{"formula": "Mg and Zr co-doped wurtzite GaN (16.7% and 16.7% of cation sites, respectively)", "case": "(0001) film, -2% biaxial strain, one Ga32Mg8Zr8N48 SQS", "xc": "LDA", "remark": "not checked against measurements", "kt² [%]": 5.4}
{"formula": "wurtzite AlN with La on 8.33% of the cation sites", "case": "(0001) film at +1% biaxial strain, one quasi-random Al44La4N48 cell", "xc": "LDA", "remark": "the same calculation in r2SCAN+rVV10 missed its lab check", "kt² [%]": 9.9}
{"formula": "w-GaN:In with In at 8.33% of cation sites", "case": "zero stress, one Ga44In4N48 special quasirandom structure (SQS)", "xc": "r²SCAN", "remark": "not checked against measurements", "kt² [%]": 1.6}
{"formula": "w-GaN:Sc with Sc at 8.33% of cation sites", "case": "(0001) film, 0% biaxial strain, one Ga44Sc4N48 SQS", "xc": "LDA", "remark": "not checked against measurements", "kt² [%]": 2.8}
{"formula": "w-ZnO:Be with Be at 25% of cation sites", "case": "(0001) film, -3% biaxial strain, one Zn36Be12O48 SQS", "xc": "LDA", "remark": "not checked against measurements; functionals disagree widely", "kt² [%]": 1.7}
{"formula": "w-Al0.83Sc0.17N:La with La at 8.33% of cation sites", "case": "zero stress, one Al36Sc8La4N48 special quasirandom structure (SQS)", "xc": "LDA", "remark": "the same calculation in r2SCAN+rVV10 missed its lab check", "kt² [%]": 14.9}
{"formula": "wurtzite AlN with Mg on 4.17% of the cation sites and Sn on 4.17% of the cation sites", "case": "stress-free, one quasi-random Al44Mg2Sn2N48 cell", "xc": "HSE", "remark": "the same calculation in r2SCAN+rVV10 missed its lab check", "kt² [%]": 7.4}
{"formula": "wurtzite AlN with Be on 8.33% of the cation sites and Ti on 8.33% of the cation sites", "case": "stress-free, one quasi-random Al40Be4Ti4N48 cell", "xc": "r2SCAN+rVV10", "remark": "this method missed its lab check", "kt² [%]": 8.4}
{"formula": "Ti-doped wurtzite ZnO with Ti on 2.08% of cation sites and charge-compensating vacancies on 2.08% of cation sites", "case": "zero stress, one Zn46TiO48 special quasirandom structure (SQS)", "xc": "r²SCAN", "remark": "not checked against measurements", "kt² [%]": 7.7}
{"formula": "w-Ga0.75Sc0.25N:La with La at 4.17% of cation sites", "case": "zero stress, one Ga34Sc12La2N48 special quasirandom structure (SQS)", "xc": "r²SCAN", "remark": "not checked against measurements", "kt² [%]": 7.3}
{"formula": "La-doped wurtzite ZnO with La on 12.5% of cation sites and charge-compensating vacancies on 6.25% of cation sites", "case": "zero stress, one Zn39La6O48 special quasirandom structure (SQS)", "xc": "GGA-PBEsol", "remark": "not checked against measurements", "kt² [%]": 8.1}
{"formula": "w-GaN:B with B at 16.7% of cation sites", "case": "(0001) film, +1% biaxial strain, one Ga40B8N48 SQS", "xc": "GGA-PBEsol", "remark": "not checked against measurements; linear only in small fields; linear only in small strains; functionals disagree widely", "kt² [%]": 0.1}